Formula	Case	Method	Remark	log10 of the uptake selectivity for Ru(0001) over HfO₂ (ratio of rates) at 150 °C	log10 of the uptake selectivity for Ru(0001) over HfO₂ (ratio of rates) at 250 °C
bare Ru(0001) vs. a-HfO₂ (6.7 OH/nm²)	initial uptake of dichlorobis(cyclopentadienyl)hafnium after the inhibitor (dimethylamino)trimethylsilane (100 Pa; a layer with a one-molecule gap in each cell wherever it stays), precursor pressure of 10 Pa	transition-state theory on r²SCAN+rVV10 (no better than guessing on published processes)	this method missed its lab check on sticking probabilities; first steps on ideal surfaces, not a film's selectivity; one patch of a glass that a learned potential made; this approach missed its lab check on selectivity; uptake on HfO2 is rough; uptake on Ru(0001) is rough	9.4	8.3